First-principles data

With DFT-PBE, we obtain for tetragonal ordered Zn2Ge0.5Si0.5O4 (I-4) a mean electron effective mass of 0.30 m_e.

Calculations on monoclinic ordered Ge0.5Si0.5O2 (Cc) with DFT-PBEsol yield a mean electron effective mass of 0.53 m_e.

With mBJ, we obtain for orthorhombic Ba2LaO6Ta (Pmm2) (external pressure of 2 GPa) (remark: doubtful) a mean electron effective mass of 1.41 m_e.

Calculations on monoclinic ordered Ge1.5Si1.5N4 (C2) (uniaxially strained by -1% along [100]) with PBEsol+D3(BJ) yield a mean electron effective mass of 0.40 m_e.

With revPBE, we obtain for trigonal Cs2F6Hf (P-3m1) a mean electron effective mass of 1.41 m_e.

With DFT-PBEsol, we obtain for orthorhombic O6Pb2SnTi (Amm2) (remark: doubtful: the cell's symmetry or starting geometry may have kept it from a lower structure) a mean electron effective mass of 0.36 m_e.

Calculations on hexagonal BiRbTe2 (P6_3/mmc) with DFT-PBE yield a mean electron effective mass of 0.15 m_e.

Calculations on cubic K2O (Fm-3m) with DFT-r2SCAN yield a mean electron effective mass of 0.41 m_e.